{"compound": "AlTa2Ti2C3 MAX phase", "system": "partner: Ag(111), face: (0 0 1)", "method": "r²SCAN", "W_adh with Ag(111) (DFT, r²SCAN) [J m-2]": 3.12}
{"compound": "Hf2Sc3B4N3", "space_group": "P63mc, No. 186", "system": "partner: Ag(111)", "method": "r²SCAN", "W_adh with Ag(111) (DFT, r²SCAN) [J m-2]": 2.83}